- Ti₄Re₃Cu in P4/mmm: r2SCAN incompressibility 200 GPa
- CsKFe4O7 in F-43m: r2SCAN+U volumetric mass density 4.20 g/cm3, signed distance to the hull of all other phases (positive above) 97 meV atom⁻¹
- Rb₂PdS₆ in P4₂/m: DD-r2SCANH with spin-orbit coupling DD-r²SCANH E_g(min. direct) − E_g(fundamental) 0.35 eV
- HfZr₂Rh₃Bi₃ in Imm2: HSE06 calculated energy gap 1.32 eV
- Co₄Fe₅Ge₃O₁₆ in Cm: r2SCAN+U largest atomic magnetic moment 3.95 μB, spontaneous magnetization 0.00 T, lowest energy among non-FM spin configurations, referenced to FM -28.6 meV per magnetic atom
- ScTaIr₄Si₂ in Amm2: r2SCAN volumetric mass density 14.60 g/cm3, cohesive energy 7.07 eV atom⁻¹, DOS at the Fermi level 0.567 per eV per atom
- MnO2 in Fd-3m, u: 10.0, double counting: following, kelvin: 600: PBEsol+DMFT at 600 K with U = 10 eV, paramagnetic DMFT spectral gap in the paramagnetic state 2.4 eV, largest PM-state long-lived site magnetic moment along one axis calculated with DMFT 3.0 μB, largest unscreened (instantaneous) local moment along one axis within DMFT 3.18 μB [measured: MnO2 (β): band gap 0.26 eV (thermal gap from intrinsic conduction, intrinsic conductivity vs temperature)]
- KCu3Co4O12 in Im-3: r2SCAN volumetric mass density 6.15 g/cm3, signed distance to the hull of all other phases (positive above) 112 meV atom⁻¹, cohesive energy 4.28 eV atom⁻¹, DOS at the Fermi level 0.48 per eV per atom
- GdRuB₄ in Cmmm: r2SCAN magnetic moment per atom 0.00 μB per atom
- YScO3 in R3c: r2SCAN average volume per atom 12.8 Å³ per atom
- MnSc₂CrO₆ in P2₁/c: r2SCAN volumetric mass density 4.75 g/cm3, signed distance to the hull of all other phases (positive above) 41 meV atom⁻¹, cohesive energy 6.21 eV atom⁻¹
- K₂FeBeH₆ in P3̄m1: r2SCAN calculated energy gap 2.29 eV
- CsBiFe₂O₅ in P4/mmm: r2SCAN+rVV10 volumetric mass density 7.33 g/cm3, cohesive energy 4.61 eV atom⁻¹
- BaMg₄GeSb₂ in R3̄m: HSE06 calculated E_g (direct) 1.32 eV
- KAg(NO3)2 in R3: r2SCANh calculated E_g (direct) 3.93 eV, volumetric mass density 3.24 g/cm3, signed distance to the hull of all other phases (positive above) 11 meV atom⁻¹ [measured: KAg(NO3)2 (phase not stated): density 3.219 g/cm³ (monoclinic)]
- cubic potassium hexafluorochromate(IV): r2SCAN+U fit to orders, Monte Carlo T_C (energy-mapping method) 1 K